compound	symmetry	theory	theoretical direct gap Eg,dir [eV]
Zn2ScNO2	Cmc21	HSE06	3.520